First-principles data

Calculations on the band of the Si-H stretch of SiH bonded to three Si (2 modes per cell) at the reacting site after the step Si-H* + CoCp2 → Si-C5H5* + CoH(C5H5) on H-terminated Si(100)-(2×1) (one H per dimer atom) (slab model with a cell area of 1.2 nm²) with r²SCAN+rVV10 (remark: the product may have lower forms) yield an average length of the stretching bonds of 1.488 angstrom and a Cartesian interatomic force constant along the bond of 16.4 eV/Å².